Relaxed structures from a DFT study of an O vacancy near the interface of Hf0.5Zr0.5O2/SiO2 on Si(001)

They can include metastable forms and reference structures, such as a clean host or a free molecule. Learned potentials proposed many of the starting structures, and made any amorphous part.

A periodic cell (H8Hf34O259Si244Zr32, charge +2), relaxed in HSE06:
577
Lattice="10.8885 10.8885 0 -10.8885 10.8885 0 1.0861 -0.355 38.0228" pbc="T T T"
O -8.03 13.624 0.142
O 2.862 13.628 0.145
O -2.556 8.121 0.208
O -2.556 19.009 0.211
Si -1.417 9.276 0.271
Si -6.853 14.747 0.286
Si 4.039 14.751 0.286
Si -1.414 20.163 0.272
Si 1.604 1.733 0.413
Si 2.02 7.067 0.387
Si -6.77 9.402 0.433
Si 4.118 9.402 0.433
Si 1.607 12.627 0.419
Si 2.021 17.955 0.377
Si -3.669 6.977 0.503
Si -3.67 17.868 0.507
Si -1.696 3.587 0.621
Si -3.373 12.694 0.578
Si 7.519 12.698 0.585
Si -1.701 14.474 0.618
Si 0.257 8.165 1.555
Si -8.047 10.958 1.628
Si 2.843 10.958 1.627
Si 0.259 19.05 1.554
Si 3.04 5.472 1.724
Si -5.239 8.205 1.75
Si -2.396 10.918 1.721
Si 8.495 10.917 1.722
Si -5.207 13.683 1.66
Si 5.683 13.686 1.663
Si 3.039 16.363 1.72
Si -2.559 5.399 1.812
Si 5.649 8.206 1.751
Si -2.561 16.286 1.811
Si 0.118 2.775 1.855
Si 0.114 13.665 1.853
Si -1.087 6.813 3.006
Si -9.348 9.553 3.006
Si 1.54 9.554 3.004
Si -6.605 12.286 2.986
Si 4.282 12.286 2.984
Si -1.088 17.698 3.005
Si 1.574 4.173 3.076
Si -6.535 6.818 3.13
Si 4.354 6.817 3.13
Si -3.844 9.587 3.053
Si 7.045 9.586 3.054
Si 1.569 15.063 3.07
Si -1.091 1.31 3.196
Si -3.952 4.126 3.163
Si -1.094 12.2 3.194
Si -3.955 15.012 3.16
Si -2.525 2.729 4.44
Si 0.23 5.511 4.449
Si -7.962 8.212 4.391
Si -2.468 8.188 4.378
Si 2.926 8.212 4.388
Si -5.243 10.938 4.391
Si 5.643 10.936 4.388
Si -2.528 13.618 4.439
Si 2.94 13.65 4.381
Si -7.941 13.65 4.39
Si 0.227 16.396 4.447
Si -2.47 19.072 4.378
Si -5.231 5.489 4.541
Si 5.658 5.489 4.539
Si -10.617 10.859 4.504
Si 0.27 10.86 4.498
Si -1.144 4.117 5.778
Si 4.273 4.109 5.814
Si -3.818 6.862 5.809
Si 1.584 6.873 5.788
Si 7.069 6.855 5.811
Si -1.137 9.525 5.802
Si -6.59 9.57 5.767
Si 4.297 9.566 5.765
Si -9.266 12.285 5.798
Si -3.892 12.279 5.788
Si 1.618 12.284 5.792
Si 6.994 12.275 5.782
Si -1.146 15.002 5.779
Si 4.263 14.994 5.805
Si 1.58 17.757 5.784
Si -1.139 20.408 5.8
Si 0.23 2.76 7.139
Si 2.928 5.503 7.142
Si -5.21 8.224 7.143
Si 5.672 8.215 7.142
Si -2.504 10.921 7.121
Si 8.376 10.911 7.115
Si 0.227 13.642 7.138
Si 5.649 13.644 7.141
Si 2.925 16.389 7.138
Si -2.48 5.481 7.17
Si 0.226 8.194 7.175
Si -7.918 10.935 7.173
Si 2.964 10.932 7.165
Si -5.226 13.652 7.156
Si -2.482 16.361 7.175
Si 0.22 19.072 7.172
Si -1.157 1.389 8.474
Si -3.88 4.114 8.495
Si 1.575 4.154 8.497
Si -6.583 6.845 8.492
Si -1.127 6.845 8.542
Si 4.307 6.84 8.505
Si -9.306 9.557 8.505
Si -3.844 9.589 8.504
Si 1.586 9.567 8.518
Si 7.04 9.572 8.502
Si -6.56 12.31 8.535
Si -1.151 12.281 8.494
Si 4.327 12.294 8.527
Si -3.858 14.996 8.528
Si 1.574 15.033 8.491
Si -1.133 17.722 8.545
Si 0.179 0.009 9.835
Si -2.526 2.741 9.844
Si 2.968 13.705 9.838
Si 2.955 2.82 9.851
Si -5.226 5.486 9.859
Si 0.231 5.489 9.896
Si 5.659 5.473 9.874
Si -7.921 8.215 9.867
Si -2.494 8.231 9.879
Si 2.962 8.214 9.878
Si 8.376 8.207 9.885
Si 0.193 10.913 9.861
Si 5.707 10.935 9.871
Si -5.163 10.968 9.872
Si -2.494 13.627 9.898
Si 0.229 16.359 9.891
Si 1.552 1.42 11.087
Si 1.592 12.317 11.108
Si -1.191 4.123 11.181
Si 7.003 6.842 11.225
Si -3.887 6.878 11.198
Si -6.525 9.606 11.178
Si 4.378 9.558 11.214
Si -1.139 15.002 11.245
Si 1.594 17.739 11.223
Si 4.318 4.14 11.285
Si 1.59 6.872 11.253
Si -1.162 9.582 11.294
Si 9.716 9.568 11.271
Si -3.829 12.283 11.321
Si 7.052 12.268 11.273
Si 4.323 15.032 11.265
Si 0.144 2.684 12.447
Si -7.915 11.025 12.406
Si 2.996 11.007 12.422
Si -2.519 5.534 12.533
Si 0.266 13.602 12.528
Si 2.959 5.545 12.627
Si 0.232 8.233 12.634
Si 5.69 8.191 12.649
Si -5.177 8.277 12.589
Si 5.709 13.659 12.622
Si -2.528 16.38 12.576
Si 2.988 16.45 12.614
Si 0.228 19.089 12.585
Si -2.506 10.902 12.749
Si 8.338 10.878 12.707
Si -5.207 13.653 12.668
Si 1.498 4.076 13.708
Si -9.223 9.651 13.734
Si 1.693 9.681 13.802
Si -3.851 4.193 13.947
Si 4.379 12.204 13.921
Si -6.617 12.257 13.947
Si 1.631 14.998 13.852
Si -1.145 17.725 13.939
Si -1.173 6.858 13.959
Si -6.622 7.04 13.969
Si -1.04 12.274 13.996
Si 9.752 12.254 13.969
Si -3.864 15.049 14.017
Si 4.255 6.94 14.074
Si -3.883 9.533 14.165
Si 7.027 9.485 14.15
Si 2.584 2.558 15.069
Si 0.016 5.202 15.085
Si 2.807 13.423 15.127
Si 0.041 16.111 15.13
Si 0.547 0.211 15.162
Si -2.223 3.032 15.204
Si -5.038 5.845 15.168
Si -7.609 8.838 15.21
Si 3.298 8.804 15.249
Si -5.792 10.458 15.242
Si 0.659 11.195 15.249
Si -2.175 13.904 15.211
Si 5.858 5.775 15.331
Si 5.142 10.402 15.254
Si -2.696 7.873 15.484
Si 8.24 7.851 15.473
O 1.552 1.413 15.613
O -1.082 4.112 15.708
O 1.698 12.395 15.741
O -1.057 15.013 15.725
O -3.879 6.786 15.83
O 7.054 6.784 15.794
H 0.811 5.818 16.169
H 0.784 16.768 16.228
O 2.952 3.407 16.407
O -2.806 13.132 16.51
O 7.948 13.242 16.521
O 4.938 16.227 16.458
O 0.301 21.137 16.546
O 0.403 10.374 16.646
H -5.512 10.868 16.647
H 5.423 10.862 16.646
O 5.14 5.354 16.73
O 2.519 8.694 16.726
O 3.413 14.072 16.68
O 2.493 19.559 16.674
O -2.015 8.175 16.96
O -1.984 19.006 16.961
Si 4.723 15.045 17.476
Si 1.278 20.258 17.515
Si 1.329 9.41 17.582
Si 2.471 3.441 17.947
O 6.148 14.488 17.939
O -0.89 6.007 17.977
Si -3.147 13.562 18.028
Si 7.64 13.731 18.027
O -4.579 14.311 18.01
O 0.922 14.782 17.987
O -0.902 16.816 18.017
O 0.923 3.99 18.075
Si 2.424 14.246 18.137
Si 5.229 4.618 18.152
Si -1.122 7.594 18.192
O 0.322 8.321 18.223
Si -1.11 18.418 18.199
O 0.341 19.13 18.204
O 2.583 1.953 18.54
O -1.912 3.665 18.475
O -1.814 14.389 18.511
O 3.703 4.28 18.632
Si -0.526 4.56 18.61
Si -0.52 15.368 18.628
O -8.952 10.287 18.672
O 3.608 15.273 18.651
O 2.034 10.259 18.773
O 2.613 12.83 18.808
O -3.427 12.293 18.963
O 7.314 12.53 19.029
O 5.903 5.542 19.303
Si -8.873 11.681 19.486
O -1.881 7.817 19.637
O -1.871 18.668 19.635
Si 2.033 11.592 19.687
O 0.516 1.278 19.89
O -4.27 10.015 20.041
O 6.613 10.165 20.016
O 0.503 12.046 19.976
O -0.298 4.762 20.191
O -0.195 15.547 20.188
Si -3.423 11.39 20.293
Si 7.456 11.54 20.299
O 9.057 11.262 20.451
O -1.837 11.103 20.557
O -7.983 11.528 20.821
Si -4.546 16.098 20.825
O 2.887 11.433 21.028
Si -0.529 1.068 21.075
Si -0.569 11.878 21.148
O -3.091 15.481 21.143
Si -1.699 8.007 21.234
Si -1.713 18.899 21.234
Hf -4.943 8.707 21.338
Hf 5.972 8.842 21.314
O -3.093 4.292 21.356
O -4.487 6.578 21.394
O 5.112 15.031 21.397
O 6.314 6.689 21.509
O -5.632 15.057 21.47
O 3.081 16.644 21.642
O -0.586 19.902 21.629
Si -4.458 4.997 21.745
O 3.244 5.781 21.726
O -6.816 8.175 21.674
O -0.519 8.929 21.659
O -3.912 12.099 21.652
O 7.016 12.159 21.71
Zr -1.177 15.351 21.844
O -0.823 2.444 21.946
Zr -1.146 4.5 21.878
O -0.888 13.29 21.947
O 4.146 8.259 21.986
O 7.818 8.57 22.032
O -1.614 6.591 22.079
O -3.039 8.555 22.098
O -1.56 17.492 22.078
O 2.819 3.174 22.186
Si 3.871 4.381 22.233
O 1.558 7.711 22.228
O 2.731 14.018 22.225
Si 3.718 15.265 22.171
O 1.485 18.631 22.15
O 0.142 0.311 22.349
Si 2.951 18.107 22.316
O 0.078 11.152 22.444
Si 3.019 7.197 22.451
O -5.479 10.194 22.628
O 5.401 10.279 22.632
Hf -7.791 11.966 22.72
Hf 3.138 11.933 22.948
Zr 0.659 20.152 23.141
O 0.373 4.806 23.238
Zr 0.689 9.23 23.212
O 0.375 15.686 23.185
O -8.3 9.997 23.263
Zr -3.324 17.504 23.334
O -4.463 5.09 23.441
O 2.582 9.962 23.422
Zr -3.215 6.879 23.5
Hf -4.333 11.716 23.557
Hf 6.526 11.768 23.597
O -6.049 12.766 23.591
O 4.881 12.876 23.639
O 1.59 1.83 23.769
O 1.55 12.693 23.837
O 3.775 15.555 23.81
O 3.835 4.575 23.894
O -4.436 15.891 23.865
Hf -0.446 1.569 23.98
O -5.046 7.666 23.984
Hf -0.486 12.425 24.038
O -2.511 12.837 24.039
O 8.401 12.912 24.041
O -2.048 15.749 23.957
O 3.328 18.166 23.993
O -2.092 5.015 24.065
O 3.353 7.179 24.115
O 5.878 7.589 24.108
Hf 1.849 3.828 24.246
Zr 4.468 9.168 24.174
Zr -6.511 9.282 24.209
Hf 1.813 14.71 24.245
O 0.563 18.734 24.694
O 0.623 7.816 24.756
O -0.28 10.618 24.84
O 10.623 10.652 24.778
Zr -0.492 16.914 24.774
O -2.187 18.31 24.811
Zr -0.419 6.031 24.859
O -2.048 7.609 24.885
O 6.229 10.147 24.936
Hf 4.985 16.841 24.91
Hf 5.032 5.905 25.044
O -4.677 10.157 24.977
Zr 7.545 14.519 25.016
Zr -3.402 14.49 25.069
O -7.2 11.172 25.162
O 3.716 11.313 25.174
O 0.102 3.08 25.313
O 0.087 13.985 25.332
O 1.411 5.467 25.544
O 1.377 16.392 25.493
O -4.349 12.568 25.554
O 6.569 12.567 25.608
O 5.63 14.973 25.7
Zr -6.371 13.068 25.753
O 2.718 13.931 25.948
O 2.693 3.007 25.959
Zr 4.579 13.131 25.971
O -5.321 14.892 25.978
Hf 2.119 18.234 26.017
O -4.094 6.212 26.12
Hf 2.18 7.32 26.104
O -7.205 8.76 26.101
O 3.704 8.78 26.077
O 6.695 6.261 26.372
O 3.789 16.947 26.47
O 3.78 6.041 26.593
O 8.626 9.723 26.563
O -1.088 6.008 26.701
O -2.296 9.794 26.66
O -1.105 16.893 26.657
Hf 8.297 7.572 26.83
Hf 10.511 10.451 26.837
Zr 6.811 10.611 26.809
O 1.457 0.783 26.926
O -2.896 3.715 26.903
Hf -2.575 7.619 26.887
Hf -0.364 10.448 26.883
Zr -4.122 10.619 26.867
O 1.461 11.672 26.94
O 1.246 20.013 26.924
O 1.261 9.114 26.963
Zr -7.893 10.466 27.01
Zr 3.016 10.46 26.976
O -2.908 14.635 26.961
O -0.948 1.479 27.114
O -0.947 12.368 27.123
Hf 0.923 2.721 27.237
Hf 0.927 13.605 27.223
O 4.781 11.604 27.44
O -6.192 11.794 27.401
O -4.361 8.703 27.59
O 6.525 8.784 27.64
Zr 6.486 15.764 27.794
Zr -4.391 15.828 27.947
O 5.032 14.229 28.048
O 1.926 6.89 28.138
O -0.961 7.923 28.148
O 1.901 17.781 28.069
O -0.943 18.795 28.119
O -3.627 12.048 28.231
O 7.333 11.964 28.247
O -0.521 3.93 28.272
O -0.491 14.818 28.266
O 2.247 3.755 28.409
O 2.293 14.633 28.377
O -2.932 6.159 28.524
Hf -2.015 13.405 28.46
Hf 8.866 13.385 28.46
O -5.982 14.566 28.517
Zr 3.281 16.39 28.504
Zr 3.358 5.467 28.592
O -2.878 17.065 28.6
O -5.69 6.273 28.812
Hf -0.947 16.75 28.835
Hf -0.979 5.854 28.859
O 5.212 6.396 28.933
O 10.591 10.337 28.922
O -8.176 9.701 28.978
O 2.781 9.71 28.966
O -0.274 10.328 28.957
Zr 0.826 8.506 29.078
Zr 0.78 19.411 29.061
Zr 5.653 12.661 29.259
Zr -5.28 12.828 29.25
O 0.909 1.859 29.427
Hf -5.103 8.229 29.44
O 0.909 12.765 29.432
O 7.256 14.356 29.424
Hf 5.784 8.318 29.48
O -3.592 14.367 29.474
O -5.478 10.336 29.581
O 5.445 10.478 29.774
O 3.745 12.394 29.924
O -7.116 12.358 29.965
O 0.174 6.917 30.191
O 0.206 17.798 30.181
Hf 2.358 2.929 30.297
O -1.635 12.766 30.338
O 9.241 12.782 30.338
Hf 2.361 13.834 30.283
O 2.976 15.954 30.401
O 2.923 5.062 30.466
O -3.512 8.155 30.458
O 7.385 8.19 30.473
Hf -7.221 10.321 30.563
Hf 3.622 10.367 30.607
Zr -0.007 11.379 30.672
Zr 10.879 11.37 30.667
O -1.361 4.678 30.812
O -1.347 15.561 30.816
O -6.459 8.408 30.932
O 4.416 8.476 30.971
O 0.891 9.349 30.98
O 0.822 20.245 30.973
O -5.052 13.417 31.315
O 5.822 13.426 31.295
Zr -2.974 14.145 31.494
Zr 7.891 14.145 31.47
O 1.97 0.849 31.657
O 1.039 3.683 31.704
O 1.977 11.748 31.669
O 1.06 14.605 31.698
Si -0.32 4.497 32.03
Si -3.171 8.406 32.018
Si 7.718 8.409 32.036
Si -0.309 15.397 32.034
O 3.481 3.346 32.168
O -3.806 4.957 32.162
Hf 0.28 7.856 32.246
O 3.486 14.251 32.153
O -3.803 15.837 32.181
Hf 0.269 18.746 32.246
O 2.402 7.198 32.339
O -1.71 7.856 32.277
O 2.41 18.095 32.322
O -1.713 18.731 32.289
O -3.415 9.961 32.357
O 7.483 9.959 32.392
O -1.012 11.012 32.371
O 9.872 11.043 32.372
Zr 2.52 16.072 32.547
Zr 2.507 5.169 32.568
Si -6.058 13.481 32.601
Si 4.828 13.488 32.59
O 0.34 5.803 32.696
O -7.644 9.832 32.714
O -3.094 12.597 32.697
O 7.774 12.606 32.686
O 0.345 16.702 32.705
O 3.214 9.84 32.765
O -4.373 7.609 32.859
O 6.512 7.606 32.862
O 4.277 11.995 32.944
Hf -6.813 7.945 33.033
Hf 4.064 7.949 33.042
Si -2.49 11.141 33.007
Si 8.396 11.158 33.012
Si -8.116 11.356 33.042
O -6.6 11.986 32.95
O 4.753 16.846 33.043
O -1.119 3.592 33.144
O 4.747 5.958 33.051
Si 2.761 11.366 33.069
O -1.101 14.478 33.145
Si -4.49 5.956 33.198
Si 6.391 5.956 33.204
O -5.452 14.198 33.929
O 5.432 14.201 33.922
O 0.303 8.719 34.021
O 0.303 19.612 34.019
O 1.96 0.766 34.37
O 1.94 11.679 34.384
O 2.442 5.236 34.514
O 2.453 16.129 34.49
O -3.678 5.845 34.601
O -2.656 10.956 34.622
O 8.242 10.979 34.629
O -3.689 16.74 34.611
Si -0.889 3.435 34.806
Si -0.89 14.324 34.81
O 3.421 7.645 34.895
O 3.424 18.536 34.88
O 0.633 2.861 35.139
O 0.635 13.774 35.155
O -1.613 7.463 35.335
O -2.079 13.382 35.313
O 8.8 13.401 35.325
O -1.612 18.35 35.336
O 3.493 2.532 35.401
O -1.235 4.908 35.361
O 3.492 13.433 35.404
O -1.252 15.792 35.363
Si 1.97 1.932 35.513
Si 2.456 6.49 35.541
Si -0.127 8.151 35.462
Si 1.968 12.842 35.528
Si -5.773 13.687 35.464
Si 5.115 13.696 35.461
Si 2.46 17.378 35.526
Si -0.127 19.038 35.458
Si -2.379 6.058 35.571
Si -3.072 12.136 35.647
O -4.68 12.471 35.606
O 6.206 12.479 35.608
Si -2.388 16.95 35.574
Si 7.815 12.151 35.655
O 0.95 7.006 35.824
O 0.952 17.888 35.807
O -0.077 9.237 36.695
O -5.451 14.697 36.701
O 5.438 14.704 36.7
O -0.07 20.118 36.695
O 1.889 1.252 36.98
O 2.89 5.93 36.998
O 1.889 12.154 36.988
O 2.895 16.821 36.983
O -2.994 5.998 37.069
O -2.72 11.699 37.148
O -2.999 16.891 37.073
H -5.039 9.621 37.245
H 5.848 9.618 37.243
O 8.164 11.707 37.154
H -0.139 3.65 37.307
H -0.145 14.541 37.306
O -6.77 7.92 37.976
O 4.118 7.918 37.983
